DFT results

Compound & Symmetry & Functional & Remark & Cell volume per atom [Å³ per atom] \\
\hline
RuMgAs & P-62m & r²SCAN & - & 15.6 \\
Ga$_2$AuKTe$_4$ & I-4 & PET-OMat-S (machine-learned potential) & doubtful: it relaxed to a cell whose proportions differ from the given one's by over 8% & 34.9 \\